Simulation summary

* monoclinic HfO$_{2}$, Mg-Sn pair (Mg$_\text{Hf}$–Sn$_\text{Hf}$): PBE0 (remark: the host may rearrange around Mg_Hf–Sn_Hf(+2); the host may rearrange around Mg_Hf(+1)) pairing energy for Mg$_\text{Hf}$ (q = +1) + Sn$_\text{Hf}$ (q = +1) -> (Mg$_\text{Hf}$-Sn$_\text{Hf}$) (q = +2) (positive if bound) 0.31 eV
* α-Al$_{2}$O$_{3}$, Hf-La pair (Hf$_\text{Al}$–La$_\text{Al}$): PBE0 pairing energy for Hf$_\text{Al}$ (q = +1) + La$_\text{Al}$ (q = +1) -> (Hf$_\text{Al}$-La$_\text{Al}$) (q = +2) (positive if bound) 0.09 eV, pairing energy for Hf$_\text{Al}$ (q = +1) + La$_\text{Al}$ (q = 0) -> (Hf$_\text{Al}$-La$_\text{Al}$) (q = +1) (positive if bound) 0.41 eV, pairing energy for Hf$_\text{Al}$ (q = 0) + La$_\text{Al}$ (q = 0) -> (Hf$_\text{Al}$-La$_\text{Al}$) (q = 0) (positive if bound) 0.55 eV, pairing energy for Hf$_\text{Al}$ (q = -1) + La$_\text{Al}$ (q = 0) -> (Hf$_\text{Al}$-La$_\text{Al}$) (q = -1) (positive if bound) 0.61 eV
* hexagonal La$_{2}$O$_{3}$, Al-Sr pair (Al$_\text{La}$–Sr$_\text{La}$): HSE06 hybrid DFT (remark: the host may rearrange around Al_La–Sr_La(+1)) pairing energy for Al$_\text{La}$ (q = +1) + Sr$_\text{La}$ (q = 0) -> (Al$_\text{La}$-Sr$_\text{La}$) (q = +1) (positive if bound) 0.47 eV
* α-CaF$_{2}$, La-Y pair (La$_\text{Ca}$–Y$_\text{Ca}$): r2SCAN meta-GGA (remark: the host may rearrange around La_Ca–Y_Ca(-1); the host may rearrange around Y_Ca(-1)) pairing energy for La$_\text{Ca}$ (q = 0) + Y$_\text{Ca}$ (q = -1) -> (La$_\text{Ca}$-Y$_\text{Ca}$) (q = -1) (positive if bound) 1.24 eV